Computed values

Calculations on La3ZnAlS7 (space group #173) with HSE06 yield a calculated least direct gap of 3.53 eV and a calculated band gap with spin-orbit coupling of 3.25 eV. With r2SCAN, we obtain for Ca2In2O5 (space group Ima2) a calculated least direct gap of 1.52 eV. Calculations on ordered CdSe$_{0.5}$S$_{0.5}$ (space group No. 33) with HSE06 yield a calculated least direct gap of 1.84 eV, a calculated band gap with spin-orbit coupling of 1.76 eV, a density of 5.13 g/cm³ and an energy above competing phases of 3 meV/atom. As measured, SnTe (Fm-3m) has a band gap of 0.18 eV (NaCl type, 300 K) and a band gap of 0.3 eV (rock-salt, 0 K, direct). Calculations on rock-salt SnTe (space group Fm-3m) with HSE06 yield a calculated least direct gap of 0.24 eV and a calculated band gap with spin-orbit coupling of 0.00 eV. Calculations on Ba3AlSb3 (space group Cmce) with HSE06 yield a calculated least direct gap of 0.98 eV and a calculated band gap with spin-orbit coupling of 0.80 eV. In the lab, RuAsS (P21/c) shows an optical gap of 1.2 eV (arsenopyrite type, 298 K, approximate, diffuse reflectance). With HSE06, we obtain for arsenopyrite-type RuAsS a calculated least direct gap of 1.96 eV and a calculated band gap with spin-orbit coupling of 1.54 eV. Calculations on Zn$_2$GeSe$_4$ (space group No. 121) with r2SCAN yield a calculated least direct gap of 2.00 eV. Calculations on boron subphosphide (space group No. 166) with r2SCAN+rVV10 yield a calculated least direct gap of 2.72 eV.